orthorhombic EuAuGe in Imm2, orthorhombic by r2SCAN → DOS at the Fermi level 0.45 per eV per atom
monoclinic Eu₂Fe₂Ge₂C in C2/m, monoclinic by r2SCAN → DOS at the Fermi level 0.76 per eV per atom
orthorhombic CaRhGa₄ in Cmcm, orthorhombic by r2SCAN → DOS at the Fermi level 0.37 per eV per atom
tetragonal Ba₂RhIrGe₂ in P4̄m2, tetragonal by r2SCAN+rVV10 → DOS at the Fermi level 0.44 per eV per atom